According to LDA, NiBr2 [P-3m1] (started as C2/m) (remark: doubtful: it includes the strain energy of another functional's geometry) has an energy relative to the P42/mnm structure of -2.06 meV/atom. At the PBEsol+D3(BJ) level, rock-salt ZnO [Fm-3m] shows an energy relative to the P42/mnm structure of 22.46 meV/atom. According to PBE+D3, BeO [Fm-3m] (remark: doubtful: it includes the strain energy of another functional's geometry) has an energy relative to the P42/mnm structure of 272.0 meV/atom. According to LDA, rock salt MgO has an energy relative to the P42/mnm structure of -172.1 meV/atom. According to r²SCAN, CrBr2 [P-3m1, #164] (remark: doubtful: it includes the strain energy of another functional's geometry) has an energy relative to the P42/mnm structure of 40.76 meV/atom. At the GGA-PBE level, WS2 [Pnma, #62] (remark: doubtful: it includes the strain energy of another functional's geometry) shows an energy relative to the P42/mnm structure of 121.8 meV/atom. At the GGA-PBE level, face-centered cubic Ta (remark: doubtful: it includes the strain energy of another functional's geometry) shows an energy relative to the P42/mnm structure of 242.6 meV/atom.